Simulation summary

Q: What does SevenNet-l3i5+D3(BJ) (machine-learned potential) give for Os2P2NCl in Pc?
A: The atomic volume is 13.8 A^3/atom.

Q: What does LAK give for a neutral Mo vacancy in TaWMoN3 in Pmn21 (24-atom cell)?
A: The N(E) within ~0.4 eV of E_F is 0.209 states/eV per atom.

Q: What does PBEsol give for the (110) surface of Cs2PdF6 in Fm-3m (9.5 Å film)?
A: The average nearest-neighbor distance is 2.174 angstrom, the slab thickness between the outermost nuclei is 8.822 angstrom and the shortest nearest-neighbor distance is 1.912 angstrom.

Task: estimate the PBE+D3 result for InGaAsBi in R3m (remark: doubtful: it includes the strain energy of another functional's geometry).
Answer: enthalpy of formation -0.03 eV/atom

Q: What does r2SCAN give for a neutral vacant aluminum site (site 3 of 3) in ordered Ga0.25Al0.75Sb0.5As0.5 in Pm (32 atoms/cell)?
A: The average outward displacement of the defect's nearest neighbors is -0.151 angstrom and the displacement d_max of the most displaced host atom is 0.190 angstrom.

Task: estimate the BLYP result for the TaSi2 (001) surface in I4/mmm (slab thickness = 8.2 Å).
Answer: electron work function 3.80 eV
As measured, TaSi2 (P6222) has a work function of 4.71 eV (298 K).

Q: What does r²SCAN+rVV10 give for niobium replacing molybdenum (next to 6 Se) in MoSeTe in P-6m2 (1 in every 8 substituted) (remark: doubtful: it includes the strain energy of another functional's geometry)?
A: The substitution energy is -1.06 eV.

Q: What does MACE-MPA-0 (machine-learned potential) give for the Al5InP3As3 (010) surface in Cm (slab thickness = 6.0 Å)?
A: The specific surface energy is 0.66 J m⁻².